clean (-111)-oriented monoclinic HfO2 surface, surface O atom (bonded to W of the adsorbate; 2.7 Å above the adsorbate-free surface's top heavy atom) beside the adsorbed product of the step WF5* → WF4* + F* (earlier: WF6 dissociates at its bond to F), coverage 0.76 per nm² | r²SCAN+rVV10 (remark: the product may have lower forms) | interatomic distance of the O-W bond (substrate to adsorbate) 1.68 Å